the breaking of the Ti-O bond by HCl(aq) in titanium silicate modeled as the cluster Ti(OH)3-OSi(OH)3 (extra explicit H2O: 3, etchant: 1 mol/L, preassociated, pathway: metal binds incoming ligand first) was studied in ωB97M-V/C-PCM//B3LYP-D4 (remark: this method missed its lab check; the metal has fewer neighbors than in many solids, so may react far more easily than its film; the metal may hold too few waters; ωB97M-V's barriers on metals are below measured ones; forms with a further bridge, which can be much lower, were left out), where its activation free energy at 25 °C (largest rise from the reactants or any earlier minimum) equals 44.7 kJ mol⁻¹ and its log10 of the pseudo-first-order Eyring rate constant per bond in s⁻¹ at 25 °C and 1 mol/L preassociated etchant equals 5.0.
Within ωB97M-V/C-PCM//B3LYP-D4, the aqueous cleavage of the Zr-O bond of Zr(OH)2F-OZr(OH)3 (a cluster model of ZrO2) by HF with H3O⁺ (3 further explicit waters, etchant at 1 mol/L, its parts already together, an alternative to the lowest path found, a path on which the metal first binds the new group) (remark: this method missed its lab check; the metal has fewer neighbors than in many solids, so may react far more easily than its film; the metal may hold too few waters; ωB97M-V's barriers on metals are below measured ones; forms with a further bridge, which can be much lower, were left out) is found to have an activation free energy at 25 °C (largest rise from the reactants or any earlier minimum) of 73.8 kJ mol⁻¹.
Within r2SCAN-D4/SMD//B3LYP-D4, the aqueous cleavage of the Si-O bond of Si(CH3)-O at a corner of the cage Si4O6, whose other corners bear H (a cluster model of a low-k organosilicate) by HF with H3O⁺ (associative reaction path, 1 M etchant as a preformed complex, 3 added explicit waters) (remark: this method missed its lab check) is found to have an activation free energy at 25 °C (largest rise from the reactants or any earlier minimum) of 71.5 kJ mol⁻¹ and a log10 of the pseudo-first-order Eyring rate constant per bond in s⁻¹ at 25 °C and 1 mol/L preassociated etchant of 0.3.
Within PBE0-D3(BJ)/SMD//B3LYP-D4, the aqueous cleavage of the B-O bond of B(OH)2-OSi(OH)3 (a cluster model of borosilicate glass) by NH2OH (by its O) (3 extra explicit H2O, [etchant] = 1 M, associative pathway) (remark: this method missed its lab check) is found to have an activation free energy at 25 °C (largest rise from the reactants or any earlier minimum) of 49.5 kJ mol⁻¹ and a log10 k (Eyring, per bond, k in s⁻¹, 25 °C, 1 M etchant) of 4.1.
Within ωB97M-V/SMD//B3LYP-D4, the aqueous cleavage of the Si-C bond of Si(CH3)3-CH3 (a cluster model of a low-k organosilicate) by HF2⁻ (3 further explicit waters, etchant at 1 mol/L, direct path with no adduct) (remark: this method missed its lab check; B3LYP-D4 and ωB97M-V disagree, so the saddle may be misplaced) is found to have an activation free energy at 25 °C (largest rise from the reactants or any earlier minimum) of 171.3 kJ mol⁻¹, a log10 k (Eyring, per bond, k in s⁻¹, 25 °C, 1 M etchant) of -17.2 and a log10 k_Eyring (second order, per bond, k in L mol⁻¹ s⁻¹, dilute limit, 25 °C) of -17.2.
the aqueous oxidation of the Si-H bond of Si(OSiH3)3-H (a cluster model of silicon's native oxide) by H2O2 with HCl (3 further explicit waters, etchant at 1 mol/L, its parts already together, multistep oxidation) was studied in r2SCAN-D4/SMD//B3LYP-D4 (remark: this method missed its lab check), where its activation free energy at 25 °C (largest rise from the reactants or any earlier minimum) equals 85.1 kJ mol⁻¹ and its log10 of the pseudo-first-order Eyring rate constant per bond in s⁻¹ at 25 °C and 1 mol/L preassociated etchant equals -2.1.
the aqueous cleavage of the Si-O bond of Si(CH=CH2)(OH)2-OSiH3 (a cluster model of a low-k film or a silane's monolayer) by water (helped by H3PO4) (3 extra explicit H2O, [etchant] = 1 M, direct, adduct-free alternative to the lowest pathway found) was studied in ωB97M-V/SMD//B3LYP-D4 (remark: this method missed its lab check), where its activation free energy at 25 °C (largest rise from the reactants or any earlier minimum) equals 94.5 kJ mol⁻¹.
the aqueous cleavage of the Sb-O bond of Sb(OH)2-OSb(OH)2 (a cluster model of the native oxide of a III-V compound of Sb) by acid hydrolysis with H3O⁺ (3 further explicit waters, etchant at 1 mol/L, associative path) was studied in r2SCAN-D4/SMD//B3LYP-D4 (remark: this method missed its lab check; probably too high, as the hydronium must stay beside the bond), where its activation free energy at 25 °C (largest rise from the reactants or any earlier minimum) equals 15.6 kJ mol⁻¹ and its log10 k (Eyring, per bond, k in s⁻¹, 25 °C, 1 M etchant) equals 10.1.
Within DLPNO-CCSD(T)/CBS//B3LYP-D4 plus ωB97M-V/SMD solvation, the aqueous cleavage of the Si-H bond of Si(SiH3)(PH2)(OH)-H (a cluster model of silicon with phosphorus) by OH⁻ (3 further explicit waters, etchant at 1 mol/L, an alternative to the lowest path found, associative path) (remark: this method missed its lab check) is found to have an activation free energy at 25 °C (largest rise from the reactants or any earlier minimum) of 73.7 kJ mol⁻¹.
Within PBE0-D3(BJ)/SMD//B3LYP-D4, the reaction of HF with SiH2(GeH3)–GeH3 (model compound for SiGe) that cleaves the Si–Ge linkage in aqueous solution (3 extra explicit H2O, [etchant] = 1 M, associative pathway) (remark: this method missed its lab check; ωB97M-V's barriers for Ge and SiGe are far above those from measured etch rates) is found to have an activation free energy at 25 °C (largest rise from the reactants or any earlier minimum) of 94.5 kJ mol⁻¹ and a log10 k (Eyring, per bond, k in s⁻¹, 25 °C, 1 M etchant) of -3.8.
the aqueous cleavage of the Si-O bond of Si(OH)2-O in the ring Si(OH)2O(Si(OH)2O)3 (a cluster model of SiO2) by OH⁻ (3 extra explicit H2O, [etchant] = 1 M, associative pathway) was studied in ωB97M-V/SMD//B3LYP-D4 (remark: this method missed its lab check), where its activation free energy at 25 °C (largest rise from the reactants or any earlier minimum) equals 51.1 kJ mol⁻¹ and its log10 k (Eyring, per bond, k in s⁻¹, 25 °C, 1 M etchant) equals 3.8.
Within PBE0-D3(BJ)/SMD//B3LYP-D4, the aqueous cleavage of the Si-H bond of Si(SiH3)(NH2)(OH)-H (a cluster model of silicon with nitrogen) by HF2⁻ (3 extra explicit H2O, [etchant] = 1 M, associative pathway) (remark: this method missed its lab check; probably overstates the barrier, as another protonated group would leave first) is found to have an activation free energy at 25 °C (largest rise from the reactants or any earlier minimum) of 76.7 kJ mol⁻¹ and a log10 k (Eyring, per bond, k in s⁻¹, 25 °C, 1 M etchant) of -0.7.
Within r2SCAN-D4/SMD//B3LYP-D4, the aqueous cleavage of the Si-N bond of Si(OPO(OH)2)(OH)2-NHSiH3 (a cluster model of nitride in phosphoric acid) by HF2⁻ (microsolvated by 3 extra waters, 1 mol/L etchant, associative route, not the most favorable path found) (remark: this method missed its lab check; ωB97M-V's Si-N barriers are far below those from measured etch rates) is found to have an activation free energy at 25 °C (largest rise from the reactants or any earlier minimum) of 30.5 kJ mol⁻¹.
Within ωB97M-V/C-PCM//B3LYP-D4, the wet-etch step in which aqueous HF2⁻ breaks the Ge-H bond of SiGe (modeled as the cluster GeH(SiH3)(OH)-H) (3 extra explicit H2O, [etchant] = 1 M, associative pathway) (remark: this method missed its lab check; ωB97M-V's barriers for Ge and SiGe are far above those from measured etch rates) is found to have an activation free energy at 25 °C (largest rise from the reactants or any earlier minimum) of 118.5 kJ mol⁻¹ and a log10 k (Eyring, per bond, k in s⁻¹, 25 °C, 1 M etchant) of -8.0.
Within r2SCAN-D4/SMD//B3LYP-D4, the aqueous cleavage of the Si-O bond of Si(OH)3-OSi(OH)3 (a cluster model of SiO2) by HF with acetic acid (3 further explicit waters, etchant at 1 mol/L, its parts already together, associative path) (remark: this method missed its lab check) is found to have an activation free energy at 25 °C (largest rise from the reactants or any earlier minimum) of 39.0 kJ mol⁻¹ and a log10 of the pseudo-first-order Eyring rate constant per bond in s⁻¹ at 25 °C and 1 mol/L preassociated etchant of 6.0.
Within LC-ωPBE-D3(BJ)/SMD//B3LYP-D4, the aqueous cleavage of the Si-O bond of SiF3-OSiH3 (a cluster model of SiO2) by HF2⁻ (3 further explicit waters, etchant at 1 mol/L, an alternative to the lowest path found, associative path) (remark: this method missed its lab check; rough, as a constrained structure stands in for a saddle) is found to have an activation free energy at 25 °C (largest rise from the reactants or any earlier minimum) of 33.4 kJ mol⁻¹.